{"formula": "Ge2SbVO6", "sg": "Amm2", "xc": "GGA-PBE", "wavenumber of the lowest-lying optical phonon at the Brillouin zone centre (negative if imaginary) [cm-1]": -163.1}
{"formula": "anti-Ruddlesden-Popper Ca4Sb2O", "xc": "PBE+D4", "wavenumber of the lowest-lying optical phonon at the Brillouin zone centre (negative if imaginary) [cm-1]": 79.88}
{"formula": "SnSi7", "sg": "R3", "xc": "GGA-PBEsol", "wavenumber of the lowest-lying optical phonon at the Brillouin zone centre (negative if imaginary) [cm-1]": 35.63}
{"formula": "Ba2Hf2N3Cl3", "sg": "P-4m2", "xc": "PET-MAD-S 1.6 (machine-learned potential)", "wavenumber of the lowest-lying optical phonon at the Brillouin zone centre (negative if imaginary) [cm-1]": -105.5}
{"formula": "GeZr2O6", "sg": "C222", "case": "in the GeTi2O6 lattice", "xc": "GGA-PBE", "wavenumber of the lowest-lying optical phonon at the Brillouin zone centre (negative if imaginary) [cm-1]": -171.9, "relative permittivity εr (electronic contribution, averaged over directions)": 2.865, "static refractive index n(0) averaged over directions": 1.693}
{"formula": "Mg2CdZn5O8", "sg": "R3m", "xc": "SevenNet-0 (machine-learned potential)", "wavenumber of the lowest-lying optical phonon at the Brillouin zone centre (negative if imaginary) [cm-1]": 31.71}
{"formula": "AuAlOSe", "sg": "P4/nmm", "xc": "MACE-MPA-0 (machine-learned potential)", "wavenumber of the lowest-lying optical phonon at the Brillouin zone centre (negative if imaginary) [cm-1]": 21.85}
{"formula": "ordered Cd0.5Hg0.5Te", "sg": "P3m1", "case": "(0001) in-plane biaxial strain of +1%", "xc": "LDA", "wavenumber of the lowest-lying optical phonon at the Brillouin zone centre (negative if imaginary) [cm-1]": 22.90}
{"formula": "antifluorite dimagnesium stannide", "xc": "PBE+rVV10L", "wavenumber of the lowest-lying optical phonon at the Brillouin zone centre (negative if imaginary) [cm-1]": 187.0}
{"formula": "BN", "case": "sheet, +2% biaxial strain in its plane", "xc": "LDA", "wavenumber of the lowest-lying optical phonon at the Brillouin zone centre (negative if imaginary) [cm-1]": 831.4}
{"formula": "pyrite-type ruthenium ditelluride", "xc": "GGA-PBE", "wavenumber of the lowest-lying optical phonon at the Brillouin zone centre (negative if imaginary) [cm-1]": 98.37}
{"formula": "PbSnO2", "sg": "P4/nmm", "xc": "PBE+D3(BJ)", "wavenumber of the lowest-lying optical phonon at the Brillouin zone centre (negative if imaginary) [cm-1]": 38.57}
{"formula": "lanthanum hexaboride", "sg": "Pm-3m", "xc": "SevenNet-l3i5 (machine-learned potential)", "wavenumber of the lowest-lying optical phonon at the Brillouin zone centre (negative if imaginary) [cm-1]": 126.7}
{"formula": "anatase TiO2", "sg": "I41/amd", "case": "+2.4% uniaxial strain along [001], other dimensions held", "xc": "Buckingham (force field)", "wavenumber of the lowest-lying optical phonon at the Brillouin zone centre (negative if imaginary) [cm-1]": 221.7}
{"formula": "CoNiAl2", "sg": "P4/mmm", "case": "at a pressure of 12 GPa", "xc": "LDA", "wavenumber of the lowest-lying optical phonon at the Brillouin zone centre (negative if imaginary) [cm-1]": 211.1}
{"formula": "antimony(III) iodide", "case": "2D slab, biaxial in-plane strain ε = +1.6%", "xc": "PET-OMat-S (machine-learned potential)", "wavenumber of the lowest-lying optical phonon at the Brillouin zone centre (negative if imaginary) [cm-1]": 26.44}
{"formula": "Sr2ZrPbO6", "sg": "Fm-3m", "xc": "MACE-MPA-0 (machine-learned potential)", "wavenumber of the lowest-lying optical phonon at the Brillouin zone centre (negative if imaginary) [cm-1]": -189.9}
{"formula": "anti-NiAs-type niobium mononitride", "case": "uniaxial [0001] strain of +1%", "xc": "GGA-PBE", "wavenumber of the lowest-lying optical phonon at the Brillouin zone centre (negative if imaginary) [cm-1]": 167.0}
{"formula": "ordered Ga0.25Al0.75N", "sg": "P3m1", "xc": "GGA-PBE", "wavenumber of the lowest-lying optical phonon at the Brillouin zone centre (negative if imaginary) [cm-1]": 131.1, "relative permittivity εr (electronic contribution, averaged over directions)": 4.840}
{"formula": "ordered In0.2Sc0.8N", "sg": "R-3m", "xc": "GGA-PBE", "wavenumber of the lowest-lying optical phonon at the Brillouin zone centre (negative if imaginary) [cm-1]": 94.70, "relative permittivity εr (electronic contribution, averaged over directions)": 10.26, "static refractive index n(0) averaged over directions": 3.202}
{"formula": "IrAuCd4Al2", "sg": "R3m", "xc": "SevenNet-l3i5 (machine-learned potential)", "wavenumber of the lowest-lying optical phonon at the Brillouin zone centre (negative if imaginary) [cm-1]": 29.72}
{"formula": "Pb3Si", "sg": "P3m1", "xc": "PET-MAD-S 1.6 (machine-learned potential)", "wavenumber of the lowest-lying optical phonon at the Brillouin zone centre (negative if imaginary) [cm-1]": 14.92}
{"formula": "ordered In0.2Ga0.6Al0.2N", "sg": "R3m", "xc": "GFN1-xTB (tight binding)", "wavenumber of the lowest-lying optical phonon at the Brillouin zone centre (negative if imaginary) [cm-1]": 51.86}
{"formula": "Ca3CTe", "sg": "Pm-3m", "case": "-2.25% uniaxial strain along [001]", "xc": "GGA-PBEsol", "wavenumber of the lowest-lying optical phonon at the Brillouin zone centre (negative if imaginary) [cm-1]": 77.38}
{"formula": "2H-copper(I) gallium oxide", "case": "biaxially strained by -1.5% in the (0001) plane, cell otherwise fixed", "xc": "GGA-PBE", "wavenumber of the lowest-lying optical phonon at the Brillouin zone centre (negative if imaginary) [cm-1]": 50.83}
{"formula": "WMo2ReS8", "sg": "Pmm2", "xc": "GFN1-xTB (tight binding)", "remark": "doubtful: it relaxed to a cell whose proportions differ from the given one's by over 8%", "wavenumber of the lowest-lying optical phonon at the Brillouin zone centre (negative if imaginary) [cm-1]": 19.57}
{"formula": "WCu", "sg": "P4/mmm", "case": "(001) in-plane biaxial strain of -3%", "xc": "rev-vdW-DF2", "wavenumber of the lowest-lying optical phonon at the Brillouin zone centre (negative if imaginary) [cm-1]": 125.1}
{"formula": "Pb2AlTaO6", "sg": "P4/mmm", "xc": "LDA", "wavenumber of the lowest-lying optical phonon at the Brillouin zone centre (negative if imaginary) [cm-1]": 19.07}
{"formula": "hexagonal diamond elemental tin", "sg": "P63/mmc", "xc": "r²SCAN", "wavenumber of the lowest-lying optical phonon at the Brillouin zone centre (negative if imaginary) [cm-1]": 31.55}
{"formula": "zirconium silicon sulfide", "sg": "P4/nmm", "xc": "PW91", "wavenumber of the lowest-lying optical phonon at the Brillouin zone centre (negative if imaginary) [cm-1]": 129.3}
{"formula": "InAuSb2", "sg": "P3m1", "xc": "PET-OMat-S (machine-learned potential)", "wavenumber of the lowest-lying optical phonon at the Brillouin zone centre (negative if imaginary) [cm-1]": 41.15}
{"formula": "tetragonal perovskite barium titanium oxide", "xc": "GGA-PBE", "wavenumber of the lowest-lying optical phonon at the Brillouin zone centre (negative if imaginary) [cm-1]": -132.9, "relative permittivity εr (electronic contribution, averaged over directions)": 5.829, "static refractive index n(0) averaged over directions": 2.414, "signed birefringence (nε − nω)": -0.223, "expt.": "electronic permittivity 5.76 (square of refractive index), refractive index 2.365 (at 546 nm), size of the birefringence 0.097 (single crystal, at 450 nm)"}